When Nb4CuGa (I422) is calculated with WC, the calculated band gap Eg is 0.00 eV.
We ran r2SCAN on disodium diselenide (P-1) and found that its lowest Γ-point phonon frequency excluding acoustic modes (imaginary reported as negative) is 83.17 cm-1.